DFT results

Compound	Space group	System	Theory	Result
Sc3MoN	Pm-3m	-	PET-OMat-S (machine-learned potential)	lowest optical phonon at the zone centre (negative if imaginary) 125.8 cm⁻¹
In₂Al₂As₃Bi	R3m, rhombohedral	-	SevenNet-0 (machine-learned potential)	lowest optical phonon at the zone centre (negative if imaginary) 30.27 cm⁻¹
ordered Hf₀.₅Zr₀.₅O₂	P4̄m2, tetragonal	ε_biax = -1.5% in the (001) plane	rev-vdW-DF2	lowest optical phonon at the zone centre (negative if imaginary) 135.2 cm⁻¹
GaSc₂Y₂N₅	R3m, rhombohedral	-	PET-OMAD-S (machine-learned potential)	lowest optical phonon at the zone centre (negative if imaginary) 79.52 cm⁻¹
NiAs-type niobium monosulfide	-	ε_biax = +2% in the (0001) plane	DFT-r2SCAN	lowest optical phonon at the zone centre (negative if imaginary) 146.7 cm⁻¹
SiO2	P6422	-0.8% biaxial strain in the (0001) plane	DFT-PBEsol	lowest optical phonon at the zone centre (negative if imaginary) -77.86 cm⁻¹
1T-hafnium disulfide	P3̄m1, trigonal	-	DFT (LDA)	lowest optical phonon at the zone centre (negative if imaginary) 155.1 cm⁻¹
GaAuCu₂	Fm3̄m, cubic	-	PET-OMat-S (machine-learned potential)	lowest optical phonon at the zone centre (negative if imaginary) 115.2 cm⁻¹
ordered AlP₀.₇₅As₀.₂₅	Pmm2, orthorhombic	-	DFT (LDA)	lowest optical phonon at the zone centre (negative if imaginary) 96.93 cm⁻¹; mean electronic relative permittivity 8.605; long-wavelength refractive index (mean over directions) 2.933
Ga₃InTeSe₃	P3m1, trigonal	ε_biax = -0.75% in the (0001) plane	PBE+D3(BJ)	lowest optical phonon at the zone centre (negative if imaginary) 18.53 cm⁻¹
BaGaGeH	P3m1	+1.5% biaxial strain in the (11-20) plane	PET-OMat-S (machine-learned potential)	lowest optical phonon at the zone centre (negative if imaginary) 94.18 cm⁻¹
PTaO₄	Cmmm, orthorhombic	ε_[010] = +3%, uniaxial	DFT-PBEsol	lowest optical phonon at the zone centre (negative if imaginary) 167.9 cm⁻¹
C11b NbSi2	I4/mmm	-	DFT (LDA)	lowest optical phonon at the zone centre (negative if imaginary) 267.3 cm⁻¹
AlB2-type zirconium diboride	-	uniaxial ε_[112̄0] = +3.6%, ε⊥ = 0	PET-OMat-S (machine-learned potential)	lowest optical phonon at the zone centre (negative if imaginary) 416.1 cm⁻¹
AlInS₃	R32, rhombohedral	-	MACE-MPA-0 (machine-learned potential)	lowest optical phonon at the zone centre (negative if imaginary) 79.90 cm⁻¹
BiAuF₄	Cmmm, orthorhombic	-	PET-MAD-S 1.6+D3(BJ) (machine-learned potential)	lowest optical phonon at the zone centre (negative if imaginary) -188.5 cm⁻¹